First-principles data

formula; symmetry; system; method; remark; m_e* [m_0]
trigonal Sn2GeS3Se3; P31m, No. 157; -; r²SCAN+D3(BJ)-ATM; -; 0.39
rhombohedral Hf3S5Se; R3, No. 146; nanosheet, 3L; r2SCAN meta-GGA; -; 0.45
Mo2SSe3; P21/m; -; GLLB-SC; doubtful; 0.58
monoclinic MoW2S4Se2; Cm, No. 8; -; rev-vdW-DF2; doubtful; 0.59
Sc2AsPO8; I-4m2; -; r2SCAN meta-GGA; -; 0.89
1T-hafnium diselenide; P-3m1, No. 164; nanosheet, 4L; rev-vdW-DF2; -; 0.32
monoclinic Th2Se3S3; Pm, No. 6; -; mBJ; -; 0.68
Zn4SnGeSi2N8; P1; -; WC; -; 0.22
monoclinic Al3Ga2Sc3N8; Pm, No. 6; -; r2SCAN meta-GGA; -; 0.31
monoclinic W2S3Se; Cm, No. 8; -; DFT (PBE); doubtful; 0.50
MoWSe6; P4cc; -; GFN1-xTB (tight binding); -; 1.24
ZnCdIn2Al2O8; Imm2; -; DFT (PBE); -; 0.23
monoclinic InSc3Y2N6; Cm, No. 8; -; DFT (PBE); -; 0.35
tetragonal lead tetrafluoride (PbF4); I4/mmm, No. 139; nanosheet, layer number N = 1; DFT-LDA; -; 1.07
rhombohedral B2GaAl2P5; R3m, No. 160; -; DFT-LDA; -; 0.37
orthorhombic H2CrO2; Cmc21, No. 36; nanosheet, layer number N = 1; r2SCAN meta-GGA; not the ground state; 0.68